With r2SCAN+SOC, we obtain for tetragonal Y₃PdZn₂(110) surface (#123) (5.0 Å film) a specific surface energy of 1.17 J/m².
With r2SCAN, we obtain for double perovskite LiLa₂NbO₆(010) surface (5.8 Å film) a specific surface energy of 1.07 J/m².
With r2SCAN, we obtain for trigonal Nb₂W₄Mo₃(0001) surface (#164) (8.2 Å film) a specific surface energy of 3.21 J/m².
With HSE06, we obtain for the (10-10) surface of ScInTe2 (R-3m) (10.8 Å film) (remark: doubtful: it includes the strain energy of another functional's geometry) a specific surface energy of 0.65 J/m².
Calculations on tetragonal LaRhAsF(100) surface (#129) (12.0 Å film) with r2SCAN yield a specific surface energy of 1.03 J/m².
Calculations on monoclinic GaAlNSb(010) surface (#9) (7.5 Å film) with optB88-vdW (remark: doubtful: it includes the strain energy of another functional's geometry) yield a specific surface energy of 0.66 J/m².
With HSE06, we obtain for monoclinic SrPdIn₄(100) surface (#11) (8.8 Å film) (remark: doubtful: it includes the strain energy of another functional's geometry) a specific surface energy of 0.80 J/m².
With r2SCAN, we obtain for the (010) surface of La2AlSi (Amm2) (11.2 Å film) a specific surface energy of 1.17 J/m².
Calculations on tetragonal Ir₂Pt(100) surface (#139) (9.6 Å film) with PBEsol yield a specific surface energy of 2.96 J/m².
Calculations on L21 TaCo₂Al(110) surface (4.2 Å film) with r2SCAN yield a specific surface energy of 2.67 J/m².
With HSEsol, we obtain for tetragonal AuCu₂Zn(100) surface (#119) (9.4 Å film) (remark: doubtful: it includes the strain energy of another functional's geometry) a specific surface energy of 1.41 J/m².
Calculations on hexagonal Bi(112̄0) surface (#194) (10.7 Å film) with r2SCAN yield a specific surface energy of 0.18 J/m². As measured, Bi (phase not stated) has a mean surface energy of 0.521 J/m² (512 K, in vacuum or argon).
Calculations on the (0001) surface of MnNi3 (P63/mmc) (6.1 Å film) with r2SCAN+rVV10 yield a specific surface energy of 2.39 J/m².
With PET-OMat-S (machine-learned potential), we obtain for monoclinic Hf₃CoGa₃(100) surface (#12) (9.3 Å film) a specific surface energy of 1.75 J/m².
Calculations on hexagonal Ca₂YGa₆(101̄0) surface (#191) (19.0 Å film) with PBEsol yield a specific surface energy of 1.05 J/m².
With r2SCAN+rVV10, we obtain for monoclinic Ag₂Zn₈Ga(001) surface (#12) (12.7 Å film) a specific surface energy of 1.20 J/m².
With PET-OMAD-S (machine-learned potential), we obtain for hexagonal Cd₃S₂Te(101̄0) surface (#186) (7.4 Å film) a specific surface energy of 0.25 J/m².
With PBEsol, we obtain for hexagonal SrAgP(112̄0) surface (#194) (4.4 Å film) a specific surface energy of 0.92 J/m².
Calculations on cubic InNiGe(110) surface (#216) (4.2 Å film) with r2SCAN yield a specific surface energy of 0.96 J/m².
With r2SCAN+D3(BJ), we obtain for rhombohedral Y₄RuCu₂Zn(112̄0) surface (#166) (4.9 Å film) (remark: doubtful: it includes the strain energy of another functional's geometry) a specific surface energy of 1.31 J/m².
With r2SCAN, we obtain for rhombohedral IrCo₂Al₄(0001) surface (#166) (19.4 Å film) a specific surface energy of 1.92 J/m².
Calculations on the (001) surface of Ti2Nb (I4/mmm) (4.4 Å film) with LDA (remark: doubtful: it includes the strain energy of another functional's geometry) yield a specific surface energy of 1.93 J/m².
Calculations on monoclinic Cs₂ZrCl₄Br₂(110) surface (#12) (12.7 Å film) with PBEsol yield a specific surface energy of 0.10 J/m².
Calculations on orthorhombic NbNi₄(100) surface (#74) (7.6 Å film) with BEEF-vdW (remark: doubtful: it includes the strain energy of another functional's geometry) yield a specific surface energy of 2.21 J/m².